{"formula": "ordered Hf0.5Zr0.5O2", "sg": "Cmmm", "case": "Ag replacing Zr (Ag_Zr)", "xc": "DFT-HSE06", "nearest-neighbor Ag-O distance (charge state +1) [Å]": 2.01, "distance of the Ag atom from the lattice site, charge +1 [Å]": 0.00, "nearest-neighbor Ag-O distance (charge state 0) [Å]": 2.04, "distance of the Ag atom from the lattice site, charge 0 [Å]": 0.00, "nearest-neighbor Ag-O distance (charge state -2) [Å]": 2.13, "distance of the Ag atom from the lattice site, charge -2 [Å]": 0.00}
{"formula": "reaction 3 Ni(tmeda)Cl2(g) + 7 AlI3(g) → Ni3Al(s) + 6 AlClI2(g) + 3 tmeda(g) + 9/2 I2(g)", "case": "tmeda: tetramethylethylenediamine", "xc": "ωB97M-V with measured sublimation enthalpies and rev-vdW-DF2's formation energy of the solid", "remark": "this method missed its lab check", "reaction enthalpy at 298 K [eV]": 4.68}
{"formula": "4H-carborundum", "sg": "P63mc", "case": "vanadium replacing Si adjacent to H at an interstitial site, 4H polytype, charge -1, spin 1/2, on the hexagonal site of Si, about Cs symmetry, nucleus: V with 1 H at 1.66 Å and 4 C at 1.97 to 2.07 Å, part of the defect and with the most spin", "xc": "DFT-HSE06", "remark": "a mean over unlike nuclei or directions", "∫(ρ↑ − ρ↓) dV over the atom's Voronoi cell [electrons]": 0.987, "PAW-sphere s spin population of the atom [electrons]": 0.009, "l = 1 component of the spin population in the atom's PAW sphere [electrons]": 0.004, "d-projected spin magnetization within the atom's PAW sphere [electrons]": 0.981}
{"formula": "hydroxylated α-cristobalite SiO2(101) with 4.9 single silanols per nm²", "case": "reaction O-Sb(OEt)2* + Te(SiMe3)2 → O-Sb(OEt)(Te(SiMe3))* + SiMe3(OEt) (ligand swap with a co-reactant; following O-H* + Sb(OEt)3 → O-Sb(OEt)2* + EtOH; the grafted Sb is bonded to one O of the surface), surface supercell of 1.63 nm²", "xc": "RPBE//r2SCAN+rVV10", "remark": "not checked against measurements", "adsorption energy prior to reaction, negative for binding [eV]": 0.40, "reaction energy from separated reactants to separated products [eV]": -0.65, "E(adsorbed products) − E(separated reactants), before desorption [eV]": 0.81}
{"formula": "hydrogen-covered Si(001) with a (2×1) reconstruction", "case": "reaction CH3(g) + H* → CH4(g) (abstraction by a radical) at a surface Ge atom next to Ge, simulation cell of area 2.36 nm²", "xc": "r2SCAN+rVV10", "saddle-point distance R(C···H) of the bond formed in the reaction [Å]": 2.05, "TS bond length of the scissile Ge-H bond [Å]": 1.56}
{"formula": "the intermediate in the aqueous cleavage of the Si-N bond of Si(OPO(OH)2)(OH)2-NHSiH3 (a cluster model of nitride in phosphoric acid) by H2PO4⁻", "case": "3 further explicit waters, etchant at 1 mol/L, associative path; at this point: adduct", "xc": "B3LYP-D4/C-PCM", "Si–N_LG distance (LG: leaving group) [Å]": 2.005}
{"formula": "tetragonal tungsten silicide", "sg": "I4/mmm", "case": "Si self-interstitial (Si_i), most stable open-site configuration found, dumbbells excluded", "xc": "DFT-r2SCAN", "relaxation volume in a 300-site supercell [Å3]": 18.5}
{"formula": "wurtzite aluminium nitride", "case": "B replacing Al adjacent to Li replacing Al (B_Al–Li_Al), charge -1, spin 1/2, about C1 symmetry, nucleus: Al with 4 N at 1.87 to 1.95 Å, 1.95 Å from the atom with the most spin", "xc": "DFT-HSE06", "²⁷Al C_Q [MHz]": 5.52, "EFG asymmetry parameter η": 0.27, "∫(ρ↑ − ρ↓) dV over the atom's Voronoi cell [electrons]": -0.001, "PAW-sphere s spin population of the atom [electrons]": -0.003, "l = 1 component of the spin population in the atom's PAW sphere [electrons]": -0.005, "d-projected spin magnetization within the atom's PAW sphere [electrons]": 0.003}